Compound & Space group & System & Theory & Result & expt. \\
\hline
Al5Sb3Te3 & No. 8 & - & r2SCAN+rVV10 & density 4.41 g/cm³; energy above competing phases 17 meV/atom; cohesive energy 3.50 eV/atom & - \\
Chevrel-phase Mo6NaSe8 & - & - & DFT (r2SCAN) & density 6.36 g/cm³; energy above competing phases 20 meV/atom; cohesive energy 4.38 eV/atom; states at Fermi level 0.58 per eV per atom & - \\
epsilon1-Cu3Ge & - & - & DFT (r2SCAN) & density 8.84 g/cm³; energy above competing phases 15 meV/atom; cohesive energy 3.88 eV/atom; states at Fermi level 0.26 per eV per atom & - \\
MnKP3O9 & No. 188 & - & r2SCAN+U & density 2.81 g/cm³; energy above competing phases -5 meV/atom & - \\
AlLaSrO4 & No. 19 & - & DFT (r2SCAN) & density 5.25 g/cm³; energy above competing phases 34 meV/atom; cohesive energy 6.36 eV/atom & AlLaSrO4 (tetragonal, I4/mmm): density = 5.93 g/cm³ \\
NbAgO3 & No. 63 & - & DFT (r2SCAN) & density 6.82 g/cm³; energy above competing phases 25 meV/atom; cohesive energy 5.63 eV/atom & NbAgO3 (perovskite type): density = 6.782 g/cm³ (X-ray cell volume) \\
Zr2In3 & P4/m & - & r2SCAN+rVV10 & density 8.00 g/cm³; energy above competing phases -6 meV/atom; cohesive energy 4.42 eV/atom; states at Fermi level 0.51 per eV per atom & - \\
Cu2MgGeSe4 & I-42m & - & r2SCAN+rVV10 & density 5.02 g/cm³; energy above competing phases 24 meV/atom; cohesive energy 3.68 eV/atom & - \\
CuRh2Zr & No. 225 & NM calculation & r2SCAN+rVV10 & density 10.05 g/cm³; cohesive energy 5.98 eV/atom; states at Fermi level 0.801 per eV per atom & - \\
Cu2SrGeSe4 & No. 40 & - & r2SCAN+rVV10 & density 5.34 g/cm³; energy above competing phases 13 meV/atom; cohesive energy 3.94 eV/atom & density = 5.279 g/cm³ (orthorhombic, single crystal, from X-ray cell) \\
GaCo2Gd & No. 51 & - & DFT (r2SCAN) & density 8.63 g/cm³; energy above competing phases 35 meV/atom; cohesive energy 4.40 eV/atom; states at Fermi level 0.71 per eV per atom & - \\
Ga2Ba3O6 & No. 139 & - & DFT (r2SCAN) & density 6.33 g/cm³; energy above competing phases 80 meV/atom; cohesive energy 5.16 eV/atom & - \\
Zn4Nd3Si4 & No. 71 & - & DFT (r2SCAN) & density 6.25 g/cm³; energy above competing phases 5 meV/atom; states at Fermi level 0.28 per eV per atom & - \\
Al2MgTe4 & No. 82 & - & r2SCAN+rVV10 & density 4.32 g/cm³; energy above competing phases -18 meV/atom; cohesive energy 3.43 eV/atom & - \\
Ti16Hf16C31S & No. 123 & NM calculation & DFT (r2SCAN) & density 9.03 g/cm³; cohesive energy 7.47 eV/atom; states at Fermi level 0.146 per eV per atom & - \\
Al2MgGeN4 & No. 31 & - & r2SCAN+rVV10 & density 3.91 g/cm³; energy above competing phases 5 meV/atom; cohesive energy 5.30 eV/atom & - \\
PdP2 & No. 15 & - & DFT (r2SCAN) & density 5.52 g/cm³; energy above competing phases -166 meV/atom; cohesive energy 4.12 eV/atom & density = 5.638 g/cm³ (x-ray) \\
Sn3NiZr5 & No. 193 & - & DFT (PBEsol) & density 7.87 g/cm³; energy above competing phases 9 meV/atom; states at Fermi level 0.90 per eV per atom & - \\
Au3Tm3Sb4 & No. 220 & - & DFT (r2SCAN) & density 11.14 g/cm³; energy above competing phases -31 meV/atom & - \\
V6Cu7O19 & No. 2 & - & r2SCAN+U+rVV10 & density 5.17 g/cm³; energy above competing phases 1 meV/atom & - \\
Zn2BeO3 & Cmc21 & - & r2SCAN+rVV10 & density 5.33 g/cm³; energy above competing phases 17 meV/atom; cohesive energy 4.73 eV/atom & - \\
TcZr7Hf8O32 & No. 1 & - & DFT (r2SCAN) & density 8.21 g/cm³; energy above competing phases 37 meV/atom; cohesive energy 7.52 eV/atom & - \\
Ba3GeO5 & No. 130 & - & DFT (r2SCAN) & density 5.96 g/cm³; energy above competing phases -12 meV/atom; cohesive energy 5.43 eV/atom & Ba3GeO5 (tetragonal): density = 5.79 g/cm³ \\
Al4AuCu3Te8 & No. 1 & - & r2SCAN+rVV10 & density 5.69 g/cm³; energy above competing phases 13 meV/atom; cohesive energy 3.57 eV/atom & - \\
ordered MgTe0.8S0.2 & No. 119 & - & r2SCAN+rVV10 & density 3.58 g/cm³; energy above competing phases 38 meV/atom; cohesive energy 3.33 eV/atom & - \\
IrMnZr & No. 74 & - & DFT (r2SCAN) & density 11.48 g/cm³; energy above competing phases -38 meV/atom; cohesive energy 6.04 eV/atom; states at Fermi level 0.63 per eV per atom & - \\
Al2InAs3 & No. 9 & - & r2SCAN+rVV10 & density 4.48 g/cm³; energy above competing phases 3 meV/atom; cohesive energy 3.74 eV/atom & - \\
3R-NbS2 & R3m & - & r2SCAN+rVV10 & density 4.41 g/cm³; energy above competing phases -2 meV/atom; cohesive energy 5.51 eV/atom & density = 4.4 g/cm³ (rhombohedral, 298 K); NbS2 (phase not stated): cohesive energy = 5.68 eV per atom \\
ZnZr2Sb3 & No. 115 & - & DFT (r2SCAN) & density 7.50 g/cm³; energy above competing phases 5 meV/atom; cohesive energy 4.00 eV/atom; states at Fermi level 0.47 per eV per atom & - \\
Ti5LiSb3 & No. 193 & - & r2SCAN+rVV10 & density 6.37 g/cm³; energy above competing phases 100 meV/atom; cohesive energy 4.34 eV/atom; states at Fermi level 0.47 per eV per atom & - \\
MS2-LiB & - & - & DFT (r2SCAN) & density 1.29 g/cm³; cohesive energy 4.08 eV/atom; states at Fermi level 0.149 per eV per atom & - \\
Ca3Pt2Ga2 & Pbcm & - & DFT (r2SCAN) & density 6.90 g/cm³; energy above competing phases -32 meV/atom; cohesive energy 4.26 eV/atom; states at Fermi level 0.37 per eV per atom & - \\